Simulation summary

Task: estimate the PBE result for BaCaYNbO6 in F-43m, cubic.
Answer: formation energy -3.00 eV per atom

Task: estimate the PBEsol result for BaCaTi2O6 in P4mm, tetragonal.
Answer: formation energy -3.22 eV per atom